Calculated properties

## Ca2Mn2P2N (space group C2/m)
r²SCAN results
mean Bader charge (Ca): 1.45 e
mean Bader charge (Mn): 0.86 e
mean Bader charge (P): -1.47 e
mean Bader charge (N): -1.68 e

## Ba5SrCa5 (space group P-6m2)
r²SCAN results
calculated band gap: 0.00 eV

## C10H12N2O2 (space group P2_1)
r2SCAN+rVV10 results
nearest neighbours (C–H): 1.08 Å
nearest neighbours (C–O): 1.22 Å
nearest neighbours (C–N): 1.34 Å

## BiH4Cl (space group P2_1/m)
r2SCAN+rVV10 results
volume: 16.5 Å³/atom

## Au2PtIn (space group P4/mmm)
r²SCAN results
mean interband ε2 from 800 to 2500 nm: 17

## Mn2TiV3(PO4)6 (space group P1)
r2SCAN+U results
electrons per atom (filled shells, P 3p): 1.0
band centre from the valence band top (filled shells, P 3p): -6.94 eV
electrons per atom (filled shells, O 2p): 5.0
band centre from the valence band top (filled shells, O 2p): -4.72 eV

## Ca2Au3Si (space group Cm)
r²SCAN results
resistivity times mean free path along worst axis: 23.9 ×10⁻¹⁶ Ω m²

## Hf6NiBi2 (space group P-62m)
r²SCAN results
wavelength (dip in reflectance): 400 nm
reflectance (dip in reflectance): 42 %

## Ba6IrP2Br3 (space group C2/m)
r2SCAN+rVV10 results
field gradient Vzz (P): 1.59 ×10²¹ V/m²
field gradient's asymmetry (P): 0.00

## Hf2Rh3Pt3 (space group Pmmm)
r²SCAN results
interband ε2 (3 eV): 27
interband ε2 (5 eV): 11

## TiAgGa2 (space group P4/mmm)
r²SCAN results
remark: metallic, and in good metals electrons carry most of the heat
bulk over shear modulus: 2.13
longitudinal sound speed: 4.97 km/s
transverse sound speed: 2.67 km/s
mean sound speed: 2.98 km/s
Debye temperature: 353 K
minimum lattice thermal conductivity: 0.91 W/(m K)

## AgAu2Zn6 (space group C2/m)
r²SCAN results
width of hyperbolic range: 0.00 eV
mean interband ε2 from 800 to 2500 nm: 30

## TiZnGa (space group P-6m2)
r²SCAN results
nearest neighbours (Zn–Ga): 2.42 Å
nearest neighbours (Ti–Zn): 2.84 Å

## MgAl2Te2Se2 (space group C2)
r2SCAN+rVV10 shifted to the HSE06 gap results
onset of direct absorption at 1 per μm: 3.19 eV
calculated onset above band gap: 0.40 eV
onset of direct absorption at 10 per μm: 3.78 eV
direct absorption at 589 nm: 0.00 per μm
efficiency of an ideal solar cell 0.5 μm thick by direct absorption: 2.8 %

## BaGd2CoO5 (space group Immm)
HSE results
sizes of the largest moments within atomic spheres (Gd): 6.87 μB
sizes of the largest moments within atomic spheres (Co): 2.48 μB

## Cs2Al2GeSi (space group P4mm)
r²SCAN results
electrons per atom (filled shells, Cs 5p): 5.9
band centre from the Fermi level (filled shells, Cs 5p): -10.27 eV
electrons per atom (filled shells, Al 3p): 1.9
band centre from the Fermi level (filled shells, Al 3p): -4.27 eV
electrons per atom (filled shells, Ge 4s): 1.4
band centre from the Fermi level (filled shells, Ge 4s): -7.71 eV